Simulation summary

Task: estimate the DD-PBE0 on HSE06 geometries result for the complex formed by a Ge-for-Ga substitution and a N-for-O substitution in β-Ga₂O₃ (charge +1, spin 1/2, on the Ga site with 4 O at a mean 1.84 Å and the O site with 3 Ga at a mean 1.87 Å, about C1 symmetry, nucleus: Ga with 4 O at 1.83 to 1.86 Å, 3.42 Å from the atom with the most spin).
Answer: net spin on the atom (in its Voronoi cell) -0.001 electrons

Q: What does r2SCAN+rVV10 give for the band of the O-H stretch of weakly hydrogen-bonded OH bonded to Si (the lower in wavenumber of 2 such; 3 modes per cell) at the reacting site before the step O-H* + Hf(OMe)4 → O-Hf(OMe)3* + MeOH on OH-terminated α-cristobalite SiO₂(101) with 4.9 single Si-OH groups per nm² (cell area 1.6 nm²) (remark: such values missed their lab check in r2SCAN+rVV10)?
A: The harmonic wavenumber (intensity-weighted mean) is 3696 cm-1 and the harmonic wavenumber with D in place of H is 2692 cm-1.

Q: What does DD-PBE0 on HSE06 geometries give for the complex formed by a Hf-for-La substitution and an O vacancy defect in hexagonal La₂O₃ (charge 0, spin 1/2, on the O site with 4 La at a mean 2.39 Å, about Cs symmetry, nucleus: La with 6 O at 2.34 to 2.76 Å, 3.86 Å from the atom with the most spin) (remark: this charge is never the stable one)?
A: The net spin on the atom (in its Voronoi cell) is 0.106 electrons.

Q: What does LAK on r2SCAN geometries give for an O atom (bonded to 1 In and 2 Ga; 3.39 Å from the defect) at an O vacancy (charge +2; the missing O was bonded to 2 Ga and 1 Zn; nearest metals Zn at 2.6 Å, Ga at 2.9 Å, Ga at 3.0 Å, Zn at 3.1 Å and Zn at 3.2 Å) in amorphous phase of In-Ga-Zn-O with 1:1:2 cation stoichiometry (remark: such values missed their lab check; a learned potential made the glass; includes a lasting rearrangement of the glass)?
A: The quadrupole coupling C_Q of ¹⁷O is 6.34 MHz.

Task: estimate the r2SCAN+rVV10//rev-vdW-DF2 result for cleavage of hydrogen from surface-bound CH₂NH, with CH₂N and H both staying adsorbed, on NiAl(100) terminated by aluminum (remark: the same calculation in rev-vdW-DF2 missed its lab check).
Answer: activation barrier from the adsorbed reactant 2.01 eV and energy of the transition state relative to the gas-phase reactant -1.06 eV

Q: What does r2SCAN on HSE06 geometries give for the complex formed by a Cl-for-O substitution and a H interstitial in baddeleyite (ZrO₂) (charge +1, spin 1/2, on the O site with 3 Zr at a mean 2.09 Å, about C1 symmetry, nucleus: Zr with 7 O at 2.05 to 2.29 Å, 3.17 Å from the atom with the most spin) (remark: hardly checked against measurements for such a metal; this charge is never the stable one; the orbital term is left out, and may be large; the isotropic part lacks core polarization; in a test radical the isotropic part was over 25% off the all-electron value)?
A: The axial ⁹¹Zr hyperfine coupling b (A∥ = a + 2b) is -4.97 MHz.

Task: estimate the DFT-LDA result for a bilayer of SnSSe (S-Sn-Se from the bottom) on SnSSe (Se-Sn-S from the bottom) sliding from AcB CaB to AcB AbC stacking (sites labeled bottom to top, uppercase for anions and lowercase for cations) (remark: the same calculation in r2SCAN+rVV10 missed its lab check).
Answer: width of a shear domain wall (Frenkel-Kontorova model) 2.92 nm

Q: What does r²SCAN give for Rh in Fm3̄m (uniaxial strain ε_zz, z ⊥ (110), ε_xx = ε_yy = ε_xy = 0) (remark: run without spin, though a magnetic state lies lower at the highest stress; past the first instability in r2SCAN)?
A: The distance between the Rh-Rh neighbours that the load stretches most (at 48% tensile strain) is 3.977 Å, the distance between the Rh-Rh neighbours that the load stretches most (at 51% tensile strain) is 4.058 Å, the distance between the Rh-Rh neighbours that the load stretches most (at 54% tensile strain) is 4.138 Å and the distance between the Rh-Rh neighbours that the load stretches most (at 57% tensile strain) is 4.219 Å.

Q: What does binary-encounter-Bethe (BEB) theory on G0W0 levels//ωB97X-D3(BJ) give for gaseous GeMe2(NH2) (name: amidodimethylgermanium) (remark: this method missed its lab check)?
A: The peak total electron-impact ionization cross section is 13.4 Å².

Task: estimate the r²SCAN result for an O atom (bonded to 4 In; to 3 In without the defect; 3.19 Å from the defect) at interstitial H (charge -1; as a hydroxyl; nearest metals In at 2.6 Å, In at 2.7 Å, In at 2.7 Å, In at 3.0 Å and In at 3.1 Å) in amorphous indium zinc oxide with an atomic In:Zn ratio of 5:1 (remark: not checked against measurements; a learned potential made the glass; it may ionize in a larger cell; metals trap two of the electrons, and in HSE06 such forms are almost never as stable as charge +1; includes a lasting rearrangement of the glass; without the cell's charged background, about 0.2 eV higher per unit of positive charge; with the core hole its sign may differ).
Answer: initial-state O 1s binding-energy shift (relative to its element's mean in the defect-free film) 0.15 eV and initial-state O 1s binding-energy shift (relative to the same atom without the defect) 0.31 eV

Task: estimate the transition-state theory on RPBE with r2SCAN+rVV10's prefactor result for a single Mg adatom on Au(111) (remark: the same calculation in r2SCAN+rVV10 missed its lab check on barriers; only a scale, as the barrier is under 3 kT).
Answer: rate per path of hopping in the easiest direction (25 °C) 7.3e+11 s⁻¹, rate per path of hopping in the easiest direction (100 °C) 9.7e+11 s⁻¹, rate per path of hopping in the easiest direction (250 °C) 1.3e+12 s⁻¹ and rate per path of hopping in the easiest direction (400 °C) 1.6e+12 s⁻¹

Task: estimate the harmonic transition-state theory on r2SCAN+rVV10//rev-vdW-DF2 result for the reaction Mo(acac)3* → Mo(acac)2* + acac* on Mo(110) precovered with 1.1 acac per nm² (1.75 nm² cell, acac: acetylacetonate) (remark: the same calculation in rev-vdW-DF2 missed its lab check on clean surfaces' barriers; the layer rearranges into a higher form than its reference, and a lower one may exist; the barrier may be far too high, as the path may not begin at the reactant's lowest pose; close to its periodic image, so may depend on the cell's size; the search may have missed a lower arrangement of the layer; no saddle, and the path may rise further; may be too fast, as any rise to the separated fragments isn't counted).
Answer: log10 of the forward rate constant in s⁻¹ (200 °C) 7.3, log10 of the forward rate constant in s⁻¹ (300 °C) 8.3 and log10 of the forward rate constant in s⁻¹ (400 °C) 9.1

Task: estimate the r2SCAN+rVV10//rev-vdW-DF2 result for IrO(CH₂CHCHCH₂)(a) → Ir(CH₂CHCHCH₂)(a) + O(a) on the Ir(100) facet (remark: the same calculation in rev-vdW-DF2 missed its lab check).
Answer: activation barrier from the adsorbed reactant 0.62 eV

Q: What does harmonic transition-state theory on RPBE//rev-vdW-DF2 give for the reaction SiH3N(CH3)2* → N(CH3)2* + SiH3* on Co/Si-terminated CoSi(100) precovered with 3.4 CO per nm² (1.17 nm² cell) (remark: an adsorbed state may be short-lived; it may split as it lands; only an estimate, as no saddle converged; may be too fast, as any rise to the separated fragments isn't counted)?
A: The log10 of the forward rate constant in s⁻¹ (200 °C) is 1.9, the log10 of the forward rate constant in s⁻¹ (300 °C) is 4.0 and the log10 of the forward rate constant in s⁻¹ (400 °C) is 5.4.

Q: What does r²SCAN give for Cr at the Cu(111)/TiN(111) coincidence interface with Ti-terminated TiN (areal solute density 1/0.66 nm⁻², commensurate 4:3 surface cells, θ = 30°, ε(TiN) = -2.4%, -2.4%) (remark: this method missed its lab check; an idealized interface, with no sites tried inside the TiN; the conductor would break within itself first)?
A: The Rice-Wang change in the work of separation per solute atom (negative if embrittling) (solute on the Cu fracture surface) is 0.00 eV and the change in the work of separation per area (solute on the Cu fracture surface) is 0.00 J/m².

Q: What does HSE give for a S-for-O substitution in ordered Hf₀.₅Zr₀.₅O₂ in Pc (at an O site coordinated by 2 Hf and 1 Zr (mean distance 2.11 Å), magnetic moment 1 μB in charge state +3 and 0 μB in charge state +2, metastable configuration in charge state +3) (remark: one charge is never the lowest (negative U))?
A: The mass-weighted displacement ΔQ between the charge states (+3/+2) is 3.10 amu^½ Å and the largest displacement of an atom between the charge states (+3/+2) is 0.28 Å.

Task: estimate the RPBE//r2SCAN+rVV10 result for the reaction O-In(acac)2* + H2O → O-In(OH)(acac)* + Hacac (co-reactant's ligand exchange; following O-H* + In(acac)3 → O-In(acac)2* + Hacac; the grafted In is bonded to one O and one OH of the surface) on rutile SnO₂(110), hydroxylated with 4.7 terminal OH/nm² and 4.7 bridging OH/nm² (1.29 nm² surface cell) (remark: r2SCAN+rVV10 missed its lab check on barriers; a higher saddle may lie on the way; other bonds change too; sensitive to the slab's thickness).
Answer: reverse barrier (from the adsorbed products) 0.55 eV and overall barrier (largest rise from any state to a later one, desorption included) 0.74 eV

Q: What does r²SCAN give for He trapped at a vacancy of Al in TiAl in P4/mmm (He next to 5 Ti and 7 Al, one Ti atom moved from its own site to a site of Al) (remark: run without spin, though r2SCAN would give the crystal moments)?
A: The Bader charge of He is -0.11 e and the Bader volume of He is 6.4 Å³.

Q: What does CCSD(T)//ωB97X-D3(BJ) give for the gas-phase dissociation Ti(OEt)2 → Ti(OEt) + OEt (remark: not checked against measurements; a ground state's spin is unsure; a structure keeps a stray imaginary mode)?
A: The bond dissociation energy at 0 K is 5.27 eV.

Task: estimate the transition-state theory on RPBE with PBEsol's prefactor result for Na/Pd(100) (single adatom) (remark: the same calculation in r2SCAN+rVV10 missed its lab check on barriers; the slab's magnetism may be an artefact).
Answer: rate per path of hopping in the easiest direction (25 °C) 7.4e+09 s⁻¹, rate per path of hopping in the easiest direction (100 °C) 2.3e+10 s⁻¹ and rate per path of hopping in the easiest direction (250 °C) 8.6e+10 s⁻¹

Task: estimate the LAK on r2SCAN geometries result for an O atom (bonded to 3 In and 1 Ga; 3.00 Å from the defect) at an O vacancy holding two H (charge +2; as one H on metal and a hydroxyl; the missing O was bonded to 2 In and 2 Ga; nearest metals Ga at 1.8 Å, In at 2.4 Å, Ga at 2.4 Å, In at 2.4 Å and Ga at 3.4 Å) in amorphous indium gallium oxide with an atomic In:Ga ratio of 3:1 (remark: such values missed their lab check; a learned potential made the glass).
Answer: quadrupole coupling C_Q of ¹⁷O -3.25 MHz

Task: estimate the GGA-PBEsol result for diffusion of the pair of substitutional Ni and a vacancy on Ru sites in bulk CsCl-type RuAl (remark: not checked against measurements).
Answer: migration barrier 2.25 eV

Q: What does r2SCAN+rVV10 give for the etch step (*Ge)GeF3 + F(g) → *Ge• + GeF4(g) (F• breaking the last Ge-Ge back bond; once the site has reacted with 2 F2) on Ge(111) terminated with one F per outermost Ge atom (1.25 nm² surface cell) (remark: not checked against measurements; an adsorbed atom starts beneath the surface)?
A: The reaction energy (from the separated reactants to the separated products) is -3.09 eV.

Task: estimate the LDA on r2SCAN+rVV10 geometries result for a substrate-free Hf₀.₅Zr₀.₅O₂ film 6 cation layers thick, cut parallel to the (001) plane of the monoclinic P21/c crystal (Hf and Zr planes in alternation, 2×1 cell, bare slab, 2 Gd substituted for Hf and 1 O vacancy per 53 Å² cell, dopants in the next-to-surface cation layer of the pre-doping lower-vacuum-level face) (remark: not checked against measurements; includes a lasting rearrangement of the host).
Answer: solution energy (taking up bixbyite Gd2O3 and giving off monoclinic HfO2) 0.427 eV per Gd and change on doping in the vacuum-level step (face with the higher vacuum level before doping minus face with the lower vacuum level before doping) 0.52 eV

Task: estimate the r2SCAN with HSE06 band edges result for an Ag-for-Hf substitution in hafnon (HfSiO₄) (Δμ_i = 0 for all elements, relative to the elemental phases) (remark: not checked against measurements).
Answer: formation energy with Fermi level in mid gap 11.35 eV and most stable charge with Fermi level in mid gap -2 e

Q: What does LAK on r2SCAN geometries give for an In atom (with a share of the trapped electrons; neighbours O at 2.14, 2.31, 2.38, 2.38 and 2.39 Å; nearest metal Ga at 2.66 Å; 1.99 Å from the defect) at an O vacancy (charge 0; the missing O was bonded to 1 In and 2 Ga; nearest metals Ga at 1.4 Å, In at 2.0 Å, Ga at 2.7 Å, Ga at 2.9 Å and Ga at 3.3 Å) in amorphous indium gallium oxide with an atomic In:Ga ratio of 1:5 (remark: such values missed their lab check, which had only other elements; a learned potential made the glass)?
A: The quadrupole coupling C_Q of ¹¹⁵In is -404 MHz and the field-gradient asymmetry η is 0.19.

Q: What does r²SCAN give for interstitially incorporated Ag in amorphous TaC (initially placed in the largest voids and relaxed, averaged over sites) (remark: this method missed its lab check; a learned potential made the glass; other atoms move most in some hops; an estimate, as the glass settled further at some sites; the glass settled further at some sites; some hops don't start from their lowest state; single hops understate the barrier to diffusion)?
A: The solution energy at the easiest hop's saddle (against bulk Ag) is 2.71 eV.

Task: estimate the r2SCAN with a full core hole result for an O atom (neighbours Zn at 1.85 Å (which has 3 O), Zn at 2.01 Å (4 O), Zn at 2.07 Å (4 O), In at 2.09 Å (5 O); 3.67 Å from the defect) at an O vacancy (charge +2; the missing O was bonded to 1 In and 2 Zn; nearest metals Zn at 2.0 Å, In at 2.1 Å, Zn at 2.4 Å, Zn at 3.4 Å and Zn at 3.4 Å) in amorphous indium zinc oxide with an atomic In:Zn ratio of 1:1 (broadened by 1 eV, energy scale aligned to the experimental peak of ZnO) (remark: not checked against measurements; a learned potential made the glass; includes a lasting rearrangement of the glass).
Answer: peak cross-section of the O K-edge absorption (1st of 4 peaks) 0.88 Mb, peak cross-section of the O K-edge absorption (2nd of 4 peaks) 0.89 Mb, peak cross-section of the O K-edge absorption (3rd of 4 peaks) 0.49 Mb and peak cross-section of the O K-edge absorption (4th of 4 peaks) 0.50 Mb

Q: What does rev-vdW-DF2//r2SCAN+rVV10 give for the reaction Cd(HCOO)* + F* → Cd vacancy + CdF(HCOO)(g) at a top Cd atom (originally bonded to 7 F) on (111)-oriented CdF₂ surface (1.50 nm² surface cell) (remark: not checked against measurements; a state may be metastable)?
A: The desorption energy of the etch product is 3.69 eV.

Task: estimate the r2SCAN+rVV10 on rev-vdW-DF2 geometries result for an ordered monolayer of the carboxylic acid C7H6O2 (R-COOH → RCOO* + ½ H2, R = phenyl) on bare Al(111) surface (Γ = 4.15 molecules nm⁻², 2/cell) (remark: not checked against measurements; a thicker slab binds a little more weakly).
Answer: reaction energy per molecule (from the uncoated surface and the gas, negative if favourable) -2.16 eV

Task: estimate the r²SCAN result for AlAs (1 1 1) in F4̄3m (19.7 Å slab with stepped termination, surface cell a = 8.03 Å, b = 8.03 Å, γ = 60°, one of its two surfaces, As site at depth 0.06 Å from the outermost atom) (remark: may depend on the slab's thickness).
Answer: Bader charge -2.02 e and shortest As-Al distance 2.495 Å

Task: estimate the r2SCAN+rVV10 result for a short-circuited metal-insulator-metal stack (metal: Al(111), insulator: wurtzite Al₀.₈₆B₀.₁₄N(0001)) (monodomain ferroelectric 8 cation layers thick, fcc Al strained to be commensurate with it, less abundant cation ordered into zigzag chains, sharp interfaces) (remark: the same calculation in HSE06 missed its lab check; the electrode is strained by up to 5.2%; an electrode reconstructed).
Answer: electron barrier (interface that the polarization points away from) 2.68 eV, electron barrier (interface that the polarization points toward) 2.72 eV, hole barrier (interface that the polarization points away from) 2.46 eV and hole barrier (interface that the polarization points toward) 2.43 eV